Calculated properties

Fe-Ru-Al compound FeRu₃Al₁₂ (space group No. 38), (001)-plane biaxial strain: -2.25% by SevenNet-0 (machine-learned potential) → V/N 16.2 A^3/atom
Sr-Mn-Al compound SrMn₂Al₉ (space group No. 191) by r²SCAN → net magnetic moment μ 0.29 μ_B/atom
O4 Si1 W1 (space group No. 109), ordered I41md structure by r²SCAN → a 6.121 Å, c lattice constant 6.057 Å, crystal density 8.077 g/cm3, average nearest-neighbor distance 1.789 Å
LaRuC2 (space group Cmcm), +1.5% shear strain between [001] and [100] by MACE-MPA-0 (machine-learned potential) → strain energy 0.983 meV/atom, shearing stress 1.436 GPa
LiBGeS4 (space group I-4) by vdW-DF-cx (remark: doubtful) → hole effective mass (harmonic mean over directions) 0.703 mₑ
AgBi (space group P63/mmc) by r²SCAN (remark: doubtful) → average DOS within approximately ±0.2 eV of the Fermi level 0.400 states/eV per atom
InNi8CuSn2 (space group P3m1) by LDA → theoretical band gap 0.00 eV
manganese tungsten oxide Mn₃WO₆ (space group No. 148) by TASK (remark: not the ground state) → electron effective mass m* 1.20 mₑ
AuGaO2 (space group P63/mmc) by r²SCAN → crystal density 10.26 g/cm3, average nearest-neighbor distance 2.023 Å, a 3.009 Å, c lattice constant 12.33 Å, ⟨d⟩ from the Au site to its 2 NNs 2.092 Å
zinc tungsten oxide ZnWO₄ (space group No. 88) by HSE06 → theoretical direct band gap 3.578 eV
cesium mercury aluminum fluoride CsHgAlF₆ (space group No. 149) by SCAN0 → theoretical direct band gap 6.319 eV
Sc-Ru-In compound Sc₅Ru₄In (space group No. 123) by r²SCAN → bulk modulus B0 120 GPa
barium ruthenium oxide Ba₂Ru₃O₈ (space group No. 12), (001)-plane biaxial strain: -3.6% by r²SCAN → average DOS within approximately ±0.4 eV of the Fermi level 0.594 states/eV per atom, strain energy 11.70 meV/atom, mean in-plane stress (negative in compression) -2.887 GPa
Pt3 S4 Se6 V2 (space group No. 156), (0001)-plane biaxial strain: +0.75% by r²SCAN+D3(BJ) → a 3.610 Å, c lattice constant 26.63 Å, crystal density 7.122 g/cm3, average nearest-neighbor distance 2.459 Å, minimum distance from Pt to its nearest neighbors 2.410 Å, longest center-to-vertex distance in the Pt coordination polyhedron 2.493 Å
Ta-Ti-Mo compound TaTi₂Mo₃ (space group No. 139) by r²SCAN → average DOS within approximately ±0.4 eV of the Fermi level 1.307 states/eV per atom
bismuth telluride Bi₂Te₃ (space group No. 164), (0001)-plane biaxial strain: -2% by PBE0 → theoretical direct band gap 1.808 eV; vs observed: unstrained Bi2Te3 (R-3m): smallest direct gap 0.18 eV